First-principles data

Compound	Space group	Theory	Remark	Bulk ballistic conductance per area at 300 K (along [010]) [×10¹⁵ S/m²]
AlOs	Pm-3m, #221	PBEsol on rescaled r²SCAN geometries	not checked against measurements	1.27